Task: estimate the r2SCAN result for the Zr-Ti-Al compound Zr2Ti5Al13 (P4/mmm, No. 123) (remark: the magnetic order is undecided).
Answer: largest atomic moment 0.48 μB, magnetisation 0.04 T, size of the spin polarisation at Fermi level 4 % and lead of parallel spins over the best other order 0.0 meV per magnetic atom